crystal	functional	remark	d$_{min}$(C–Hf), adsorbate C to surface Hf [Å]	d$_{min}$(H–Hf), adsorbate H to surface Hf [Å]	d$_{min}$(Cl–Hf), adsorbate Cl to surface Hf [Å]	r$_{max}$(C–C), adsorbate-internal bonds [Å]	largest Hf-C bond length inside the adsorbate [Å]	hafnium–hydrogen bond length in the adsorbate [Å]
Hf(NH3)Cp2Cl2 adsorbed on Hf/N-terminated HfN(100)	rev-vdW-DF2	some starts fell apart, so it may be short-lived	2.34	2.32	2.75	1.56	2.62	2.17